First-principles data

Within WC, Cu₂MgSiS₂Se₂ [C2, no. 5] is found to have a hole effective mass (harmonic mean over directions) of 0.464 m_0. Within HISS, PtCs₂Cl₂Br₂ [Pmm2, no. 25] (remark: doubtful) is found to have a hole effective mass (harmonic mean over directions) of 3.805 m_0. Within GGA-PBEsol, SnAg₂BeTe₃Se [P1, no. 1] (remark: doubtful: the gap is so narrow that the bands may be inverted) is found to have a hole effective mass (harmonic mean over directions) of 0.166 m_0. Within mBEEF, GeSi4C5 [I-4m2] is found to have a hole effective mass (harmonic mean over directions) of 0.469 m_0. Within r²SCAN, Mg3Nb2O8 [C2/m] (remark: doubtful) is found to have a hole effective mass (harmonic mean over directions) of 3.032 m_0. HgCd₃S₃Se [P3m1, no. 156] was studied in GLLB-SC, where its hole effective mass (harmonic mean over directions) equals 0.305 m_0. PdZrBa₂O₆ [Fm3̄m, no. 225] was studied in r²SCAN (remark: doubtful), where its hole effective mass (harmonic mean over directions) equals 2.585 m_0. ZnAuCsTe₂ [Cmme, no. 67] was studied in r²SCAN, where its hole effective mass (harmonic mean over directions) equals 0.568 m_0. Within r2SCAN+SOC, Cu₂TlCsBr₂Cl₂ [C2, no. 5] is found to have a hole effective mass (harmonic mean over directions) of 2.526 m_0 and a ΔE_mix vs. I222 CsTlCu₂Cl₄ and I222 CsTlCu₂Br₄ of 2.77 meV/atom. Within SCAN, YSrNO [P4/mmm, no. 123] is found to have a hole effective mass (harmonic mean over directions) of 0.363 m_0. Within r²SCAN, wurtzite-kesterite SnZnAg₂S₄ is found to have a hole effective mass (harmonic mean over directions) of 0.422 m_0. KIn3Br4 [Cmmm] was studied in rev-vdW-DF2 (remark: doubtful), where its hole effective mass (harmonic mean over directions) equals 0.286 m_0.